Simulation summary

According to DFT (PBEsol), VTa2N3 in Cm, monoclinic (on the lattice of Ta2NbN3) has a D(E) averaged from about 0.2 eV below to about 0.2 eV above E_F of 0.081 states/eV per atom.
According to DFT-LDA, Z-phase CrTaN in P4/nmm, tetragonal has a mean atomic volume of 11 Å³/atom.